a-InGaZnO4 model prepared by cooling at 270 K/ps, Ga atom (bonded to 5 O; 3.64 Å from the defect) at interstitial H (charge +1; as a hydroxyl; nearest metals Ga at 2.3 Å, Ga at 2.5 Å, In at 3.2 Å, Ga at 3.4 Å and In at 3.5 Å) by r²SCAN (remark: such values missed their lab check; a learned potential made the glass; includes a lasting rearrangement of the glass) → quadrupole coupling C_Q of ⁷¹Ga 9.3 MHz, field-gradient asymmetry η 0.70